According to harmonic transition-state theory on r²SCAN+rVV10//rev-vdW-DF2, the reaction Mo(acac)* + O* → Mo* + CH3C(O)2CHC(CH3)O* on Mo(110) (acac: acetylacetonate) (remark: the same calculation in rev-vdW-DF2 missed its lab check on barriers; only an estimate, as no saddle converged) has a log10 of the forward reaction rate per site in s⁻¹ at unit coverages and 200 °C of -2.3, a log10 of the forward reaction rate per site in s⁻¹ at unit coverages and 300 °C of 0.3, a log10 of the forward reaction rate per site in s⁻¹ at unit coverages and 400 °C of 2.1 and a log10 of the site-normalized backward rate constant in s⁻¹ at unit coverages, 300 °C of 10.8.